Relaxed structures from a DFT study of the reaction NH2* + N2H4 → NHNH2* + NH3 (surface group's replacement) on GaN(10-10), with one NH2 on each top Ga and one H on each top N

They can include metastable forms and reference structures, such as a clean host or a free molecule. Learned potentials proposed many of the starting structures, and made any amorphous part.

A slab (Ga48H40N62), relaxed in r2SCAN+rVV10 with the first 72 atoms held:
150
Lattice="10.8451 0 0 -4.9375 9.0948 0 0 0 30" pbc="T T F"
H 2.153 0.94 6
H 4.947 2.454 6.001
H 7.739 3.969 6
H -0.313 5.485 6.001
H 2.476 7.003 6
H 5.271 8.517 6.001
H 4.32 0.944 6.148
H 7.113 2.458 6.148
H -0.94 3.975 6.149
H 1.854 5.49 6.149
H 4.644 7.007 6.148
H -3.407 8.523 6.148
N 1.445 0.383 6.471
N 4.237 1.899 6.471
N 7.03 3.414 6.471
N -1.023 4.93 6.472
N 1.769 6.446 6.472
N 4.561 7.962 6.471
H 8.385 1.216 7.479
H 0.332 2.733 7.479
H 3.125 4.248 7.479
H 5.918 5.764 7.479
H -2.135 7.279 7.479
H 0.656 8.796 7.479
Ga 1.394 0.711 8.309
Ga 4.186 2.227 8.309
Ga 6.979 3.743 8.309
Ga -1.074 5.258 8.309
Ga 1.718 6.775 8.31
Ga 4.51 8.29 8.309
N 8.537 0.934 8.448
N 0.484 2.45 8.448
N 3.276 3.966 8.448
N 6.068 5.481 8.448
N -1.985 6.997 8.448
N 0.807 8.513 8.448
Ga 6.809 0.778 9.312
N 3.084 0.95 9.274
Ga -1.244 2.294 9.312
N 5.876 2.466 9.274
Ga 1.548 3.81 9.312
N 8.668 3.982 9.274
Ga 4.341 5.326 9.312
N 0.615 5.498 9.275
Ga -3.712 6.841 9.312
N 3.407 7.013 9.274
Ga -0.92 8.357 9.312
N 6.199 8.529 9.274
N 7.122 0.198 11.127
Ga 2.79 1.514 11.105
N -0.93 1.714 11.127
Ga 5.582 3.03 11.106
N 1.862 3.23 11.127
Ga 8.374 4.546 11.106
N 4.654 4.745 11.127
Ga 0.321 6.062 11.106
N -3.399 6.261 11.127
Ga 3.113 7.577 11.106
N -0.607 7.777 11.128
Ga 5.905 9.093 11.105
Ga 5.421 0.001 12.048
N 1.697 0.198 12.031
Ga 8.213 1.517 12.047
N 4.489 1.714 12.031
Ga 0.16 3.033 12.048
N 7.282 3.229 12.032
Ga 2.952 4.549 12.048
N -0.771 4.745 12.031
Ga 5.745 6.064 12.048
N 2.021 6.261 12.031
Ga -2.309 7.58 12.048
N 4.813 7.777 12.031
Ga 1.395 0.759 13.86
N 8.517 0.955 13.875
Ga 4.188 2.276 13.862
N 0.466 2.472 13.875
Ga 6.978 3.792 13.864
N 3.259 3.988 13.877
Ga -1.076 5.308 13.864
N 6.049 5.503 13.88
Ga 1.716 6.821 13.864
N -2.005 7.019 13.879
Ga 4.508 8.336 13.861
N 0.787 8.534 13.877
Ga 6.817 0.758 14.797
N 3.098 0.954 14.778
Ga 9.607 2.278 14.792
N 5.888 2.472 14.787
Ga 1.556 3.794 14.795
N 8.677 3.991 14.787
Ga 4.35 5.304 14.803
N 0.623 5.505 14.791
Ga 7.142 6.817 14.805
N 3.417 7.015 14.784
Ga -0.911 8.334 14.801
N 6.212 8.53 14.774
Ga 10.822 0.024 16.583
N 7.114 0.195 16.623
Ga 2.788 1.545 16.589
N 9.906 1.719 16.614
Ga 5.581 3.047 16.609
N 1.866 3.24 16.621
Ga 8.369 4.557 16.612
N 4.658 4.746 16.637
Ga 0.311 6.072 16.616
N -3.397 6.256 16.642
Ga 3.098 7.593 16.601
N -0.612 7.77 16.635
N 1.707 0.187 17.441
N 4.507 1.684 17.477
N 7.301 3.197 17.485
N -0.754 4.708 17.486
N 2.037 6.229 17.49
N 4.823 7.761 17.46
Ga 8.23 1.471 17.587
Ga 0.187 2.983 17.573
Ga 2.976 4.515 17.591
Ga 5.758 6.04 17.594
Ga -2.308 7.567 17.584
Ga 0.498 9.06 17.586
H 1.51 0.506 18.391
H 4.277 2.036 18.413
H 7.132 3.525 18.441
H 1.86 6.615 18.425
H 4.672 8.128 18.405
H -0.915 4.956 18.469
N 8.619 0.879 19.33
N 3.318 3.831 19.319
N 0.844 8.411 19.329
N 0.461 2.531 19.382
N 6.063 5.567 19.4
N -2.281 7.246 19.43
H 7.965 0.162 19.633
H 1.437 2.397 19.627
H -0.081 1.718 19.667
H 4.239 4.094 19.656
H 6.794 6.223 19.702
H 0.038 7.884 19.655
H -1.784 6.435 19.796
H 5.926 0.054 20.011
H 8.534 1.659 19.98
H 2.652 4.123 20.026
H 5.25 5.794 19.968
H -2.057 8.052 20.001
H -0.52 3.909 20.424
H 7.571 4.409 20.493
N 8.357 3.809 20.745
N -1.272 4.573 20.651
H -1.056 5.033 21.532
H 8.207 3.48 21.694

A slab (Ga48H40N62), relaxed in r2SCAN+rVV10 with the first 72 atoms held:
150
Lattice="10.8451 0 0 -4.9375 9.0948 0 0 0 30" pbc="T T F"
H 2.153 0.94 6
H 4.947 2.454 6.001
H 7.739 3.969 6
H -0.313 5.485 6.001
H 2.476 7.003 6
H 5.271 8.517 6.001
H 4.32 0.944 6.148
H 7.113 2.458 6.148
H -0.94 3.975 6.149
H 1.854 5.49 6.149
H 4.644 7.007 6.148
H -3.407 8.523 6.148
N 1.445 0.383 6.471
N 4.237 1.899 6.471
N 7.03 3.414 6.471
N -1.023 4.93 6.472
N 1.769 6.446 6.472
N 4.561 7.962 6.471
H 8.385 1.216 7.479
H 0.332 2.733 7.479
H 3.125 4.248 7.479
H 5.918 5.764 7.479
H -2.135 7.279 7.479
H 0.656 8.796 7.479
Ga 1.394 0.711 8.309
Ga 4.186 2.227 8.309
Ga 6.979 3.743 8.309
Ga -1.074 5.258 8.309
Ga 1.718 6.775 8.31
Ga 4.51 8.29 8.309
N 8.537 0.934 8.448
N 0.484 2.45 8.448
N 3.276 3.966 8.448
N 6.068 5.481 8.448
N -1.985 6.997 8.448
N 0.807 8.513 8.448
Ga 6.809 0.778 9.312
N 3.084 0.95 9.274
Ga -1.244 2.294 9.312
N 5.876 2.466 9.274
Ga 1.548 3.81 9.312
N 8.668 3.982 9.274
Ga 4.341 5.326 9.312
N 0.615 5.498 9.275
Ga -3.712 6.841 9.312
N 3.407 7.013 9.274
Ga -0.92 8.357 9.312
N 6.199 8.529 9.274
N 7.122 0.198 11.127
Ga 2.79 1.514 11.105
N -0.93 1.714 11.127
Ga 5.582 3.03 11.106
N 1.862 3.23 11.127
Ga 8.374 4.546 11.106
N 4.654 4.745 11.127
Ga 0.321 6.062 11.106
N -3.399 6.261 11.127
Ga 3.113 7.577 11.106
N -0.607 7.777 11.128
Ga 5.905 9.093 11.105
Ga 5.421 0.001 12.048
N 1.697 0.198 12.031
Ga 8.213 1.517 12.047
N 4.489 1.714 12.031
Ga 0.16 3.033 12.048
N 7.282 3.229 12.032
Ga 2.952 4.549 12.048
N -0.771 4.745 12.031
Ga 5.745 6.064 12.048
N 2.021 6.261 12.031
Ga -2.309 7.58 12.048
N 4.813 7.777 12.031
Ga 1.396 0.76 13.863
N 8.517 0.955 13.876
Ga 4.187 2.276 13.865
N 0.464 2.47 13.876
Ga 6.978 3.791 13.864
N 3.256 3.986 13.876
Ga -1.075 5.306 13.863
N 6.047 5.502 13.878
Ga 1.718 6.823 13.862
N -2.006 7.017 13.876
Ga 4.511 8.338 13.863
N 0.787 8.535 13.876
Ga 6.815 0.759 14.799
N 3.096 0.957 14.787
Ga 9.608 2.272 14.798
N 5.887 2.473 14.79
Ga 1.555 3.787 14.797
N 8.68 3.986 14.786
Ga 4.347 5.302 14.8
N 0.628 5.502 14.782
Ga 7.14 6.819 14.801
N 3.42 7.017 14.78
Ga -0.914 8.337 14.797
N -4.63 8.535 14.783
Ga -0.007 0.019 16.6
N 7.111 0.2 16.624
Ga 2.785 1.533 16.607
N 9.909 1.713 16.625
Ga 5.578 3.046 16.612
N 1.853 3.227 16.626
Ga -2.476 4.562 16.605
N 4.644 4.739 16.632
Ga 0.311 6.083 16.598
N 7.436 6.253 16.63
Ga 3.108 7.606 16.594
N -0.619 7.773 16.622
N 1.719 0.171 17.485
N 4.509 1.688 17.489
N 7.306 3.202 17.493
N -0.749 4.722 17.48
N 2.038 6.249 17.472
N 4.832 7.754 17.465
Ga 8.229 1.47 17.594
Ga 0.164 2.999 17.586
Ga 2.952 4.521 17.579
Ga 5.747 6.035 17.584
Ga -2.298 7.536 17.591
Ga 0.49 9.05 17.595
H 1.555 0.527 18.431
H 4.339 2.009 18.445
H 7.118 3.573 18.431
H -0.939 5.106 18.414
H 1.874 6.608 18.417
H 4.637 8.14 18.398
N 8.56 0.73 19.295
N 0.484 2.376 19.341
N -1.986 6.846 19.316
N 3.179 3.948 19.371
N 5.99 5.411 19.353
N 0.802 8.459 19.353
H 7.791 0.123 19.584
H -0.135 1.601 19.564
H 2.452 3.258 19.574
H 5.191 4.82 19.586
H -2.738 6.228 19.611
H 0.203 7.662 19.559
H 5.479 0.077 20.039
H 3.032 4.704 20.034
H 5.99 6.161 20.038
H -1.871 7.542 20.045
H 8.739 1.37 20.06
H 0.326 3.072 20.063
H 6.799 2 20.235
H 4.363 2.647 20.603
H 6.367 3.467 20.803
N 6.348 2.472 21.013
N 4.99 1.987 21.066
H 4.729 1.948 22.043

A slab (Ga48H40N62), relaxed in r2SCAN+rVV10 with the first 72 atoms held:
150
Lattice="10.8451 0 0 -4.9375 9.0948 0 0 0 30" pbc="T T F"
H 2.153 0.94 6
H 4.947 2.454 6.001
H 7.739 3.969 6
H -0.313 5.485 6.001
H 2.476 7.003 6
H 5.271 8.517 6.001
H 4.32 0.944 6.148
H 7.113 2.458 6.148
H -0.94 3.975 6.149
H 1.854 5.49 6.149
H 4.644 7.007 6.148
H -3.407 8.523 6.148
N 1.445 0.383 6.471
N 4.237 1.899 6.471
N 7.03 3.414 6.471
N -1.023 4.93 6.472
N 1.769 6.446 6.472
N 4.561 7.962 6.471
H 8.385 1.216 7.479
H 0.332 2.733 7.479
H 3.125 4.248 7.479
H 5.918 5.764 7.479
H -2.135 7.279 7.479
H 0.656 8.796 7.479
Ga 1.394 0.711 8.309
Ga 4.186 2.227 8.309
Ga 6.979 3.743 8.309
Ga -1.074 5.258 8.309
Ga 1.718 6.775 8.31
Ga 4.51 8.29 8.309
N 8.537 0.934 8.448
N 0.484 2.45 8.448
N 3.276 3.966 8.448
N 6.068 5.481 8.448
N -1.985 6.997 8.448
N 0.807 8.513 8.448
Ga 6.809 0.778 9.312
N 3.084 0.95 9.274
Ga -1.244 2.294 9.312
N 5.876 2.466 9.274
Ga 1.548 3.81 9.312
N 8.668 3.982 9.274
Ga 4.341 5.326 9.312
N 0.615 5.498 9.275
Ga -3.712 6.841 9.312
N 3.407 7.013 9.274
Ga -0.92 8.357 9.312
N 6.199 8.529 9.274
N 7.122 0.198 11.127
Ga 2.79 1.514 11.105
N -0.93 1.714 11.127
Ga 5.582 3.03 11.106
N 1.862 3.23 11.127
Ga 8.374 4.546 11.106
N 4.654 4.745 11.127
Ga 0.321 6.062 11.106
N -3.399 6.261 11.127
Ga 3.113 7.577 11.106
N -0.607 7.777 11.128
Ga 5.905 9.093 11.105
Ga 5.421 0.001 12.048
N 1.697 0.198 12.031
Ga 8.213 1.517 12.047
N 4.489 1.714 12.031
Ga 0.16 3.033 12.048
N 7.282 3.229 12.032
Ga 2.952 4.549 12.048
N -0.771 4.745 12.031
Ga 5.745 6.064 12.048
N 2.021 6.261 12.031
Ga -2.309 7.58 12.048
N 4.813 7.777 12.031
Ga 1.396 0.761 13.862
N 8.517 0.955 13.876
Ga 4.187 2.275 13.863
N 0.464 2.472 13.876
Ga 6.98 3.791 13.865
N 3.256 3.986 13.877
Ga -1.076 5.305 13.866
N 6.048 5.502 13.877
Ga 1.717 6.822 13.862
N -2.005 7.017 13.876
Ga 4.511 8.338 13.862
N 0.786 8.533 13.875
Ga 6.815 0.758 14.796
N 3.097 0.957 14.787
Ga 9.608 2.276 14.797
N 5.887 2.472 14.785
Ga 1.556 3.788 14.8
N 8.678 3.99 14.793
Ga 4.348 5.301 14.801
N 0.627 5.503 14.787
Ga 7.141 6.817 14.8
N 3.42 7.015 14.779
Ga -0.914 8.336 14.797
N -4.629 8.533 14.778
Ga -0.006 0.025 16.592
N 7.108 0.191 16.622
Ga 2.783 1.538 16.606
N 9.911 1.716 16.619
Ga 5.583 3.045 16.608
N 1.854 3.23 16.629
Ga 8.366 4.56 16.62
N 4.649 4.74 16.633
Ga 0.313 6.079 16.605
N 7.437 6.255 16.631
Ga 3.104 7.599 16.592
N -0.617 7.773 16.624
N 1.716 0.175 17.479
N 4.507 1.693 17.487
N 7.307 3.191 17.482
N -0.75 4.724 17.49
N 2.043 6.241 17.481
N 4.829 7.765 17.457
Ga 8.23 1.463 17.586
Ga 0.166 2.997 17.592
Ga 2.962 4.51 17.593
Ga 5.744 6.046 17.576
Ga -2.3 7.543 17.587
Ga 0.486 9.063 17.581
H 1.542 0.535 18.422
H 4.351 2.065 18.43
H -0.942 5.093 18.428
H 1.88 6.598 18.426
H 4.648 8.148 18.392
H 7.095 3.437 18.454
N 8.592 0.763 19.303
N 0.483 2.36 19.342
N -2.014 6.886 19.334
N 0.769 8.427 19.343
N 3.234 3.893 19.358
N 5.984 5.558 19.39
H 0.144 7.643 19.527
H 7.839 0.129 19.57
H -0.193 1.63 19.564
H 2.501 3.224 19.597
H 5.358 4.781 19.597
H -2.825 6.33 19.605
H 5.471 0.021 20.05
H 8.62 1.501 20.005
H 3.178 4.635 20.05
H 5.704 6.317 20.007
H -1.925 7.618 20.032
H 0.349 3.073 20.052
N 6.336 2.653 20.473
H 6.538 1.67 20.598
H 7.368 4.323 20.601
H 5.463 2.877 20.944
N 7.46 3.385 20.991
H 7.406 3.473 22.003

A slab (Ga48H40N62), relaxed in r2SCAN+rVV10 with the first 72 atoms held:
150
Lattice="10.8451 0 0 -4.9375 9.0948 0 0 0 30" pbc="T T F"
H 2.153 0.94 6
H 4.947 2.454 6.001
H 7.739 3.969 6
H -0.313 5.485 6.001
H 2.476 7.002 6
H 5.27 8.517 6.001
H 4.32 0.944 6.148
H 7.113 2.458 6.148
H -0.94 3.975 6.149
H 1.854 5.49 6.149
H 4.644 7.007 6.148
H -3.407 8.523 6.148
N 1.445 0.383 6.471
N 4.237 1.899 6.471
N 7.03 3.414 6.471
N -1.023 4.93 6.472
N 1.769 6.446 6.472
N 4.561 7.962 6.471
H 8.385 1.216 7.479
H 0.332 2.733 7.479
H 3.125 4.248 7.479
H 5.918 5.764 7.479
H -2.136 7.279 7.479
H 0.656 8.796 7.479
Ga 1.394 0.711 8.309
Ga 4.186 2.227 8.309
Ga 6.978 3.742 8.309
Ga -1.074 5.258 8.31
Ga 1.718 6.775 8.31
Ga 4.51 8.29 8.309
N 8.537 0.934 8.448
N 0.484 2.45 8.448
N 3.276 3.966 8.448
N 6.068 5.481 8.448
N -1.985 6.997 8.448
N 0.807 8.513 8.448
Ga 6.809 0.778 9.312
N 3.084 0.95 9.274
Ga -1.244 2.294 9.312
N 5.876 2.466 9.274
Ga 1.548 3.81 9.312
N 8.668 3.982 9.274
Ga 4.341 5.326 9.312
N 0.615 5.498 9.275
Ga -3.712 6.842 9.312
N 3.407 7.013 9.274
Ga -0.92 8.357 9.312
N 6.199 8.529 9.274
N 7.122 0.198 11.128
Ga 2.79 1.514 11.105
N -0.93 1.714 11.127
Ga 5.582 3.03 11.106
N 1.862 3.23 11.127
Ga 8.374 4.546 11.106
N 4.654 4.746 11.127
Ga 0.321 6.062 11.106
N -3.399 6.261 11.127
Ga 3.113 7.577 11.106
N -0.607 7.777 11.128
Ga 5.905 9.093 11.105
Ga 5.421 0.001 12.048
N 1.697 0.198 12.031
Ga 8.213 1.517 12.047
N 4.49 1.714 12.031
Ga 0.16 3.033 12.048
N 7.282 3.229 12.032
Ga 2.952 4.549 12.048
N -0.771 4.745 12.031
Ga 5.744 6.064 12.048
N 2.021 6.261 12.031
Ga -2.309 7.58 12.048
N 4.813 7.777 12.031
Ga 1.396 0.76 13.862
N 8.517 0.955 13.876
Ga 4.188 2.275 13.864
N 0.464 2.47 13.876
Ga 6.978 3.791 13.864
N 3.256 3.986 13.877
Ga -1.075 5.306 13.863
N 6.047 5.502 13.878
Ga 1.718 6.823 13.862
N -2.006 7.017 13.876
Ga 4.512 8.338 13.862
N 0.787 8.535 13.876
Ga 6.815 0.758 14.799
N 3.097 0.957 14.787
Ga 9.608 2.272 14.798
N 5.887 2.473 14.79
Ga 1.556 3.787 14.797
N 8.68 3.986 14.786
Ga 4.347 5.302 14.801
N 0.628 5.502 14.783
Ga 7.14 6.819 14.8
N 3.42 7.017 14.779
Ga -0.914 8.336 14.798
N -4.63 8.535 14.783
Ga -0.007 0.019 16.6
N 7.111 0.2 16.624
Ga 2.786 1.534 16.606
N 9.909 1.713 16.626
Ga 5.578 3.045 16.613
N 1.854 3.227 16.627
Ga -2.476 4.561 16.606
N 4.644 4.738 16.633
Ga 0.311 6.082 16.599
N 7.436 6.252 16.631
Ga 3.107 7.606 16.593
N -0.619 7.772 16.622
N 1.72 0.171 17.484
N 4.51 1.687 17.488
N 7.305 3.201 17.495
N -0.749 4.721 17.482
N 2.038 6.249 17.472
N 4.833 7.754 17.464
Ga 8.228 1.469 17.595
Ga 0.165 2.998 17.587
Ga 2.953 4.521 17.579
Ga 5.747 6.035 17.583
Ga -2.298 7.536 17.591
Ga 0.49 9.049 17.595
H 1.556 0.526 18.43
H 4.341 2.006 18.446
H 7.119 3.571 18.433
H -0.938 5.106 18.416
H 1.872 6.609 18.416
H 4.636 8.14 18.397
N 8.557 0.726 19.294
N 0.489 2.371 19.341
N -1.991 6.849 19.318
N 3.181 3.948 19.371
N 5.987 5.418 19.356
N 0.802 8.454 19.351
H 7.785 0.124 19.588
H -0.13 1.596 19.565
H 2.459 3.253 19.573
H 5.194 4.819 19.585
H -2.745 6.231 19.609
H 0.192 7.666 19.561
H 5.491 0.08 20.034
H 3.028 4.702 20.035
H 5.971 6.172 20.038
H -1.881 7.546 20.046
H 8.75 1.36 20.061
H 0.337 3.065 20.066
H 6.838 2.043 20.253
H 4.388 2.664 20.588
H 6.382 3.495 20.842
N 5.014 2 21.048
N 6.369 2.495 21.032
H 4.734 1.938 22.019

A slab (Ga48H36N60), relaxed in r2SCAN+rVV10 with the first 72 atoms held:
144
Lattice="10.8451 0 0 -4.9375 9.0948 0 0 0 30" pbc="T T F"
H 2.153 0.94 6
H 4.947 2.454 6.001
H 7.739 3.969 6
H -0.313 5.485 6.001
H 2.476 7.002 6
H 5.27 8.517 6.001
H 4.32 0.944 6.148
H 7.113 2.458 6.148
H -0.94 3.975 6.149
H 1.854 5.49 6.149
H 4.644 7.007 6.148
H -3.407 8.523 6.148
N 1.445 0.383 6.471
N 4.237 1.899 6.471
N 7.03 3.414 6.471
N -1.023 4.93 6.472
N 1.769 6.446 6.472
N 4.561 7.962 6.471
H 8.385 1.216 7.479
H 0.332 2.733 7.479
H 3.125 4.248 7.479
H 5.918 5.764 7.479
H -2.136 7.279 7.479
H 0.656 8.796 7.479
Ga 1.394 0.711 8.309
Ga 4.186 2.227 8.309
Ga 6.978 3.742 8.309
Ga -1.074 5.258 8.31
Ga 1.718 6.775 8.31
Ga 4.51 8.29 8.309
N 8.537 0.934 8.448
N 0.484 2.45 8.448
N 3.276 3.966 8.448
N 6.068 5.481 8.448
N -1.985 6.997 8.448
N 0.807 8.513 8.448
Ga 6.809 0.778 9.312
N 3.084 0.95 9.274
Ga -1.244 2.294 9.312
N 5.876 2.466 9.274
Ga 1.548 3.81 9.312
N 8.668 3.982 9.274
Ga 4.341 5.326 9.312
N 0.615 5.498 9.275
Ga -3.712 6.842 9.312
N 3.407 7.013 9.274
Ga -0.92 8.357 9.312
N 6.199 8.529 9.274
N 7.122 0.198 11.128
Ga 2.79 1.514 11.105
N -0.93 1.714 11.127
Ga 5.582 3.03 11.106
N 1.862 3.23 11.127
Ga 8.374 4.546 11.106
N 4.654 4.746 11.127
Ga 0.321 6.062 11.106
N -3.399 6.261 11.127
Ga 3.113 7.577 11.106
N -0.607 7.777 11.128
Ga 5.905 9.093 11.105
Ga 5.421 0.001 12.048
N 1.697 0.198 12.031
Ga 8.213 1.517 12.047
N 4.49 1.714 12.031
Ga 0.16 3.033 12.048
N 7.282 3.229 12.032
Ga 2.952 4.549 12.048
N -0.771 4.745 12.031
Ga 5.744 6.064 12.048
N 2.021 6.261 12.031
Ga -2.309 7.58 12.048
N 4.813 7.777 12.031
Ga 1.395 0.759 13.863
N 8.517 0.956 13.875
Ga 4.185 2.275 13.863
N 0.466 2.471 13.875
Ga 6.978 3.791 13.864
N 3.256 3.987 13.879
Ga -1.075 5.307 13.863
N 6.048 5.503 13.878
Ga 1.717 6.821 13.863
N -2.004 7.019 13.877
Ga 4.51 8.338 13.862
N 0.788 8.533 13.875
Ga 6.816 0.759 14.794
N 3.096 0.956 14.786
Ga -1.236 2.276 14.795
N 5.886 2.473 14.787
Ga 1.555 3.788 14.801
N 8.679 3.988 14.784
Ga 4.35 5.303 14.801
N 0.626 5.501 14.785
Ga -3.703 6.819 14.802
N 3.42 7.016 14.782
Ga -0.912 8.337 14.8
N 6.211 8.532 14.781
Ga -0.004 0.023 16.596
N 7.113 0.198 16.618
Ga 2.785 1.531 16.607
N -0.927 1.718 16.618
Ga 5.574 3.041 16.608
N 1.861 3.229 16.63
Ga -2.474 4.566 16.604
N 4.654 4.74 16.637
Ga 0.307 6.079 16.604
N 7.441 6.258 16.632
Ga 3.097 7.598 16.596
N -0.612 7.777 16.626
N 1.715 0.172 17.476
N 4.509 1.686 17.492
N 7.305 3.195 17.466
N -0.757 4.716 17.489
N 2.033 6.238 17.47
N 4.829 7.753 17.47
Ga 8.243 1.462 17.574
Ga 0.18 2.999 17.592
Ga 2.963 4.521 17.585
Ga 5.756 6.036 17.586
Ga -2.291 7.545 17.599
Ga 0.498 9.055 17.592
H 1.485 0.512 18.416
H 4.289 2.041 18.429
H 7.192 3.451 18.446
H -0.941 5.102 18.423
H 1.867 6.613 18.411
H 4.636 8.111 18.408
N 0.495 2.327 19.325
N -1.948 6.913 19.338
N 0.877 8.411 19.321
N 8.456 1.046 19.38
N 3.265 3.926 19.352
N 6.088 5.667 19.405
H 1.438 2.52 19.645
H -2.792 6.425 19.65
H 0.176 7.741 19.627
H 7.96 0.219 19.693
H 9.415 1.018 19.706
H 4.071 4.415 19.731
H 6.084 4.71 19.732
H 5.867 0.033 20.037
H -0.135 2.685 20.035
H 2.496 4.168 19.97
H -1.802 7.662 20.007
H 5.544 6.209 20.066

A slab (Ga48H37N61), relaxed in r2SCAN+rVV10 with the first 72 atoms held:
146
Lattice="10.8451 0 0 -4.9375 9.0948 0 0 0 30" pbc="T T F"
H 2.153 0.94 6
H 4.947 2.454 6.001
H 7.739 3.969 6
H -0.313 5.485 6.001
H 2.476 7.002 6
H 5.27 8.517 6.001
H 4.32 0.944 6.148
H 7.113 2.458 6.148
H -0.94 3.975 6.149
H 1.854 5.49 6.149
H 4.644 7.007 6.148
H -3.407 8.523 6.148
N 1.445 0.383 6.471
N 4.237 1.899 6.471
N 7.03 3.414 6.471
N -1.023 4.93 6.472
N 1.769 6.446 6.472
N 4.561 7.962 6.471
H 8.385 1.216 7.479
H 0.332 2.733 7.479
H 3.125 4.248 7.479
H 5.918 5.764 7.479
H -2.136 7.279 7.479
H 0.656 8.796 7.479
Ga 1.394 0.711 8.309
Ga 4.186 2.227 8.309
Ga 6.978 3.742 8.309
Ga -1.074 5.258 8.31
Ga 1.718 6.775 8.31
Ga 4.51 8.29 8.309
N 8.537 0.934 8.448
N 0.484 2.45 8.448
N 3.276 3.966 8.448
N 6.068 5.481 8.448
N -1.985 6.997 8.448
N 0.807 8.513 8.448
Ga 6.809 0.778 9.312
N 3.084 0.95 9.274
Ga -1.244 2.294 9.312
N 5.876 2.466 9.274
Ga 1.548 3.81 9.312
N 8.668 3.982 9.274
Ga 4.341 5.326 9.312
N 0.615 5.498 9.275
Ga -3.712 6.842 9.312
N 3.407 7.013 9.274
Ga -0.92 8.357 9.312
N 6.199 8.529 9.274
N 7.122 0.198 11.128
Ga 2.79 1.514 11.105
N -0.93 1.714 11.127
Ga 5.582 3.03 11.106
N 1.862 3.23 11.127
Ga 8.374 4.546 11.106
N 4.654 4.746 11.127
Ga 0.321 6.062 11.106
N -3.399 6.261 11.127
Ga 3.113 7.577 11.106
N -0.607 7.777 11.128
Ga 5.905 9.093 11.105
Ga 5.421 0.001 12.048
N 1.697 0.198 12.031
Ga 8.213 1.517 12.047
N 4.49 1.714 12.031
Ga 0.16 3.033 12.048
N 7.282 3.229 12.032
Ga 2.952 4.549 12.048
N -0.771 4.745 12.031
Ga 5.744 6.064 12.048
N 2.021 6.261 12.031
Ga -2.309 7.58 12.048
N 4.813 7.777 12.031
Ga 1.394 0.76 13.863
N 8.517 0.955 13.878
Ga 4.187 2.275 13.862
N 0.462 2.471 13.879
Ga 6.98 3.791 13.863
N 3.255 3.986 13.876
Ga -1.074 5.306 13.863
N 6.049 5.502 13.876
Ga 1.717 6.823 13.862
N -2.004 7.018 13.876
Ga 4.511 8.339 13.863
N 0.787 8.535 13.878
Ga 6.817 0.756 14.8
N 3.096 0.956 14.785
Ga 9.609 2.27 14.805
N 5.889 2.47 14.783
Ga 1.555 3.789 14.799
N -2.163 3.985 14.784
Ga 4.346 5.306 14.795
N 0.628 5.504 14.786
Ga 7.139 6.823 14.797
N 3.417 7.019 14.78
Ga -0.914 8.336 14.799
N -4.633 8.537 14.783
Ga -0.008 0.013 16.607
N 7.116 0.194 16.634
Ga 2.782 1.533 16.604
N 9.905 1.707 16.639
Ga 5.572 3.055 16.597
N 1.853 3.227 16.628
Ga -2.477 4.571 16.599
N 4.642 4.745 16.622
Ga 0.312 6.083 16.603
N 7.439 6.262 16.624
Ga 3.115 7.596 16.6
N -0.616 7.777 16.628
N 1.718 0.178 17.486
N 4.511 1.694 17.48
N 7.294 3.217 17.476
N -0.754 4.724 17.477
N 2.04 6.24 17.483
N 4.836 7.752 17.47
Ga 8.212 1.497 17.584
Ga 0.171 2.997 17.597
Ga 2.959 4.512 17.582
Ga 5.75 6.033 17.58
Ga -2.305 7.547 17.591
Ga 0.49 9.061 17.587
H 1.515 0.555 18.42
H 4.336 2.063 18.419
H 7.119 3.597 18.413
H -0.928 5.082 18.421
H 1.863 6.599 18.426
H 4.607 8.076 18.432
N 0.458 2.356 19.347
N 3.286 3.866 19.329
N 6.064 5.369 19.321
N -1.994 6.902 19.338
N 8.434 1.188 19.439
N 0.758 8.446 19.357
H -0.433 1.944 19.644
H 2.606 3.155 19.585
H 5.338 4.701 19.575
H -2.685 6.193 19.577
H 0.048 7.752 19.59
N 3.694 8.924 19.879
H 5.601 0.09 20.047
H 7.706 1.638 19.993
H 0.636 3.107 20.007
H 6.058 6.085 20.039
H 2.785 8.456 19.953
H 3.241 4.575 20.053
H -2.065 7.617 20.056
H 4.13 8.943 20.795
